Simulation summary

Task: estimate the HSE06 ΔSCF on r²SCAN+rVV10 geometries result for a surface Hf atom (bonded to 6 O; 0.8 Å below the adsorbate-free surface's top heavy atom) beside intact adsorbed B2H6 on clean m-HfO$_2$(001) (adsorption density 0.95 nm⁻²) (remark: its lab check passed, but had no case like this; the surface is metastable, as it has a lower form; its calibration, in a metal, may not carry over; at best metastable, as a reacted form is lower; a bond of the surface opens; less sure for a transition metal in a compound).
Answer: BE(Hf 4f7/2) relative to E$_{vac}$ of the surface prior to adsorption (single-line experimental calibration) 21.92 eV